{"compound": "Ga1 Ge1 Pt2 Sr1", "space_group": "P4/nmm, no. 129", "method": "TM", "computed band gap [eV]": 0.0}
{"compound": "Mg2GaAl2", "space_group": "P2/m", "method": "HSE06", "computed band gap [eV]": 0.0}
{"compound": "BaAgVTe3", "space_group": "P21/m", "system": "(010) surface, 8.5 Å film", "method": "HISS", "computed band gap [eV]": 0.5}
{"compound": "Pd2PtB2", "space_group": "C2", "method": "HSE06", "computed band gap [eV]": 0.0}
{"compound": "Ag1 H4 K2 Tl1", "space_group": "Imm2, no. 44", "method": "HSE06", "computed band gap [eV]": 2.2}
{"compound": "Co2 Sn3 Y3 (010) surface", "space_group": "C2/m, no. 12", "system": "4.3 Å film", "method": "HSE06", "computed band gap [eV]": 0.0}
{"compound": "NaLiAl2Se4", "space_group": "I-4", "method": "sX-LDA", "computed band gap [eV]": 3.4}
{"compound": "Bi1 O3 Sc1 (100) surface", "space_group": "Pnma, no. 62", "system": "11.7 Å film", "method": "r²SCAN+D3(BJ)", "computed band gap [eV]": 2.7}
{"compound": "La2 O1 S2", "space_group": "Cmc2_1, no. 36", "method": "HSE06", "computed band gap [eV]": 3.1}
{"compound": "Al3 Mn1 Ni2 (110) surface", "space_group": "P4/mmm, no. 123", "system": "5.9 Å film", "method": "PBEsol", "computed band gap [eV]": 0.0}
{"compound": "Ca2 Ga2 Sr1 (100) surface", "space_group": "I4/mmm, no. 139", "system": "12.1 Å film", "method": "HSE06", "computed band gap [eV]": 0.0}
{"compound": "Sc3Sb2Te", "space_group": "C2/m", "method": "r²SCAN-L", "computed band gap [eV]": 0.0}
{"compound": "As4 Be1 Sn2 Zn1 (100) surface", "space_group": "I-42m, no. 121", "system": "11.5 Å film", "method": "HSE06", "computed band gap [eV]": 0.4}
{"compound": "Cd2 O1 S1", "space_group": "Cmc2_1, no. 36", "method": "HSE06", "computed band gap [eV]": 1.0}
{"compound": "Hg1 S2 Zn1 (010) surface", "space_group": "Pna2_1, no. 33", "system": "11.9 Å film", "method": "HSE06", "computed band gap [eV]": 2.3}
{"compound": "NiTa2O6", "space_group": "P42/mnm", "system": "(001) surface, 4.5 Å film", "method": "HSE06", "computed band gap [eV]": 2.3}
{"compound": "Ge2 Pt1 Rh1 (100) surface", "space_group": "Pmn2_1, no. 31", "system": "9.1 Å film", "method": "PBEsol", "computed band gap [eV]": 0.0}
{"compound": "Mg1 Pb3 S2 Se2 (10-10) surface", "space_group": "R-3m, no. 166", "system": "3.6 Å film", "method": "HSE06", "computed band gap [eV]": 0.8}
{"compound": "Cs1 F6 Pt1", "system": "film with its surfaces parallel to the (11-20) planes, about 8 Å thick (on the ordered crystal's own axes), with Br for the outermost F", "method": "HSE06", "computed band gap [eV]": 0.0}
{"compound": "S4 Sn1 V1", "space_group": "C2/m, no. 12", "method": "r²SCAN+D3(BJ)", "computed band gap [eV]": 0.0}
{"compound": "Br4 Cl2 Mn1 Tl2 (101) surface", "space_group": "I4/mmm, no. 139", "system": "11.4 Å film", "method": "HSE06", "computed band gap [eV]": 1.3}
{"compound": "GeTe2 (germanium ditelluride)", "space_group": "I-42d, no. 122", "method": "r2SCAN", "computed band gap [eV]": 0.0, "lab value": "GeTe2 (phase not stated): optical gap = 0.84 eV (film, annealed at 80 °C, partly crystallised, Tauc plot)"}
{"compound": "In3Al2NP4", "space_group": "Cm", "method": "HSE06", "computed band gap [eV]": 1.3}
{"compound": "Ba2 Bi2 Sn1 (001) surface", "space_group": "Immm, no. 71", "system": "5.1 Å film", "method": "HSE06", "computed band gap [eV]": 0.0}
{"compound": "Co2AgCu2Al5", "space_group": "Cm", "system": "(010) surface, 8.0 Å film", "method": "HSE12s", "computed band gap [eV]": 0.0}
{"compound": "Mg6Te5Se", "space_group": "C2/m", "method": "HSE06", "computed band gap [eV]": 1.2}
{"compound": "Al1 Au2 (001) surface", "space_group": "Pnma, no. 62", "system": "4.4 Å film", "method": "HSE06", "computed band gap [eV]": 0.0, "lab value": "bulk Al1 Au2 (phase not stated): band gap = 0 eV (metallic, no gap)"}
{"compound": "K2 O4 Pt1 Rb1 (100) surface", "space_group": "I-4m2, no. 119", "system": "9.5 Å film", "method": "HSE06", "computed band gap [eV]": 0.0}
{"compound": "S1 Se2 Y2", "space_group": "C2/m, no. 12", "method": "HSE06", "computed band gap [eV]": 2.2}
{"compound": "Ag1 P2 Sc1 Se6", "space_group": "P-31c, no. 163", "system": "two-dimensional (2D) nanosheet, 3 layers", "method": "HSE06+D3", "remark": "doubtful: the cell may not be fully relaxed", "computed band gap [eV]": 2.6}
{"compound": "Ru3 Si2 V1 (110) surface", "space_group": "P4/mmm, no. 123", "system": "6.2 Å film", "method": "HSE06", "computed band gap [eV]": 0.0}
{"compound": "Mn1 O6 Pb1 Zn2", "space_group": "R3, no. 146", "method": "HSE06", "computed band gap [eV]": 2.5}